With PBEsol on r2SCAN+rVV10 geometries, we obtain for an unsupported (0001) nanosheet of 2 cation layers taken from the wurtzite polymorph of AlN (P6_3mc) (bare, faces named by its polarization as cut) (remark: not checked against measurements; the film left that phase as it relaxed, and what it became depends on the search) a surface excess energy per unit area relative to the parent crystal, averaged over both sides of 1.417 J/m², an energy relative to bulk wurtzite (P63mc) of 736.9 meV per cation and a vacuum level on the side the polarization points toward minus that on the opposite side of 0.00 eV. Calculations on a Zn atom (bonded to 5 O at 1.95 to 2.28 Å) in a-InGaZnO₄ (cooling rate 3 K/ps) (quenched sample no. 8, free of defects) with LAK on r2SCAN geometries (remark: such values missed their lab check; a learned potential made the glass; the sign means little, as η is near 1) yield a ⁶⁷Zn quadrupolar coupling constant C_Q of -14.4 MHz. With RPBE on rescaled r2SCAN geometries, we obtain for the bound C–vacancy pair, with the vacancy on the Ni site, in Ni₂Al₃ (space group P-3m1, no. 164) (C uptake from CH₄ with H₂ evolution, at a site bordered by 4 Al, counting the cost of creating the vacancy by moving one Ni to its elemental phase) (remark: not checked against measurements) a solution energy E_sol excluding zero-point energy of 5.14 eV and a ΔE_sol (with r2SCAN ZPE correction) of 4.56 eV. Calculations on B at the Σ9 (221)[1-10] symmetric tilt grain boundary in fcc Ir (interstitial, 1.13 solute atoms per nm²) with r2SCAN + Landauer transport (remark: this method missed its lab check on pure metals' clean boundaries; may not be converged) yield an excess specific resistance relative to the clean boundary of 0.019 fΩ m², a resistance-area product of 0.653 fΩ m², an electron reflection coefficient R (mean) of 56.1 % and an area-normalised Landauer conductance, G/A of 0.8587 ×10¹⁵ S/m². With r2SCAN+rVV10, we obtain for Cl₂ on OH/H-terminated Si(100)-(2×1), one of each per dimer, with the OH groups all on one side of the dimer row (molecular adsorption, coverage 0.85 nm⁻²) (remark: not checked against measurements; at best metastable, as a reacted form is lower in r2SCAN+rVV10) an adsorption energy E_ads (negative = exothermic) of -0.39 eV. Calculations on the reaction Si-O + H2O → Si-OH + H-O of one molecule with one Si-O bond in a-SiOₓ (x = 1.75, Si₄₀O₇₀ model) (averaged over 3 representative bonds) with rev-vdW-DF2 on r2SCAN+rVV10 geometries (remark: the same calculation in r2SCAN+rVV10 missed its lab check on reaction energies; the glass is a bond-switching model) yield a reaction energy relative to the gas-phase molecule and the pristine glass (negative = exothermic) of 0.71 eV. With r2SCAN, we obtain for hcp Ru (10-11)[1-210] symmetric tilt grain boundary containing Ta (substituted for the most compressed Ru atom, one solute atom per 0.66 nm² of grain boundary) (remark: this method missed its lab check) a ΔE_seg (bulk Ru substitutional reference, negative = exothermic segregation) of 0.20 eV. Calculations on the reaction Mo((CH3)3CN)2(N(CH3)2)2* → Mo(CH3C(CH2)(CH3)N)((CH3)3CN)(N(CH3)2)2* + H* on Mo(111) with optB88-vdW//rev-vdW-DF2 (remark: the same calculation in rev-vdW-DF2 missed its lab check) yield an intrinsic activation energy of the surface step, from the adsorbed reactant of 0.61 eV and a transition-state energy referenced to the vapor-phase reactant of -4.07 eV. With ωB97M-V//ωB97X-D3(BJ), we obtain for gas-phase C₂H₄ elimination from Rh(C₂H₄)₂⁻ yielding Rh(C₂H₄)⁻ (remark: not checked against measurements; unsure, as CCSD(T) disagrees; spin-contaminated) a 0 K dissociation energy of 1.98 eV. Calculations on HNMe2 adsorbed on amorphous SiO2 with 4.1 Si-CH3 per nm² (molecular adsorption, coverage 0.69 nm⁻²) with r2SCAN+rVV10 (remark: one small patch, and a learned potential made the glass) yield a shortest non-bonded adsorbate N to surface H distance of 2.54 Å. Calculations on CH₃CCHCCH adspecies on the Si termination of NiSi₂(111) with r2SCAN+rVV10//rev-vdW-DF2 (remark: the same calculation in rev-vdW-DF2 missed its lab check) yield an E_form using CH₄ gas and H₂ gas as references of 5.95 eV. With r2SCAN+rVV10, we obtain for one Cu atom on free-standing monolayer 1H-MoSe2 with O in place of one Se of the upper face (at the transition state for passing through) (remark: the path crosses beside the opening) an out-of-plane position relative to the sheet center plane of -0.04 Å, a Bader partial charge of copper of 0.16 e, a Hirshfeld moment on Cu of 0.12 Bohr magnetons, a total spin moment M_tot of 1 Bohr magnetons, a shortest Cu-Mo distance of 2.30 Å and a shortest Cu-Se distance of 2.48 Å. With r2SCAN, we obtain for (Y, P)-codoped t-HfO₂ (P42/nmc) with dopants on 9.38% and 9.38% of cation sites, respectively (0 GPa, Hf₂₆Y₃P₃O₆₄ quasirandom supercell, single configuration) (remark: not checked against measurements; the tetragonal cell is distorted, and is tetragonal only on average; the cell is held, and may deform if free) an average high-frequency dielectric constant ε∞ of 4.44. With PBEsol ΔSCF on HSE06 geometries, we obtain for a Si atom (bonded to 3 N at 1.83 to 1.91 Å; 0.0 Å from the defect's centre; 6.9 Å into the amorphous Si3N4 from the interface) at a Si dangling bond (backed by three N) (charge -1; 6.9 Å into the amorphous Si3N4 from the interface) in a stack of SiO₂ film on Si₃N₄ (remark: atoms' shifts narrowly missed their lab check; one small model of the interface; the frozen core made Si's shifts 12% too large in test molecules) a silicon 2p binding energy minus its average over the interior of the amorphous Si₃N₄ lacking the defect of -2.21 eV, an initial-state contribution to the Si 2p core-level shift relative to the mean line position inside defect-free amorphous Si₃N₄ of -1.79 eV and a final-state contribution to the Si 2p core-level shift relative to the mean line inside defect-free amorphous Si₃N₄ of -0.42 eV. With ωB97X-D3(BJ), we obtain for gaseous CH2tBu (name: neopentyl radical) a ZPE of 3.956 eV. With transition-state theory on rev-vdW-DF2 on r2SCAN+rVV10 geometries, we obtain for one CH4 molecule in a-Si:H supercell of composition H₁₂Si₁₀₈ (hydrogen atomic fraction 10%) (remark: not checked against measurements; a learned potential made the glass; uncertain by an order of magnitude or more; a real film may be far more permeable; in some cells a lower path may be missing, or what the saddle joins is unconfirmed, or the barrier is only a lower bound for its path, or one of the path's saddles is unconfirmed, so the barrier may be too low) a base-10 logarithm of the dilute-gas permeability P in mol/(m s Pa) at 25 °C, median across 5 cells of -91.7, a base-10 logarithm of the dilute-gas permeability P in mol/(m s Pa) at 200 °C, median across 5 cells of -63.5 and a base-10 logarithm of the dilute-gas permeability P in mol/(m s Pa) at 400 °C, median across 5 cells of -49.1.